## CrTi₅C₂N₄ (space group P1), neutral H at an interstitial site (Hᵢ), 24-atom cell
PBEsol+DMFT results
largest long-lived d-shell local moment in the paramagnetic state: 1.511 μB
maximum short-time (τ = 0) d-shell moment: 2.284 μB

## CuCo₄Zr (space group F4̄3m)
HSE06 results
near-Fermi-level density of states (DOS, window half-width ≈ 0.4 eV): 0.462 states/eV per atom
spin polarisation near the Fermi level: -20.07 %
maximum site-projected spin moment: 1.970 μB

## Ru3GeSi2 (space group P4/mmm), (110) surface, 6.2 Å film
HSE06 results
calculated band-gap energy: 0.00 eV

## La₃Cs₃Te₅S (space group Cm)
HSE06 results
mixing energy relative to CsLaS₂ and CsLaTe₂ in the R3̄m structure: 11.63 meV/atom